Calculated properties

Within r2SCAN molecular dynamics, a recoiling Al atom in Al2O3 (corundum structure, bonded to 6 O, 190-atom cell at 0 K, kicked along [1 -0.1 -0.9 0.02], 42° from pointing at a bonded neighbour, on a line that passes 0.5 Å from the Al atom 2.8 Å ahead, one trajectory after a recoil of 88.7 eV) is found to have a number of aluminum vacancies remaining of 1, a number of oxygen vacancies remaining of 0.00, a total number of atoms left in interstitial, off-lattice or antisite positions of 2, a like-atom replacement count of 0.00 and a final displacement of the primary knock-on atom of 0.2 angstrom.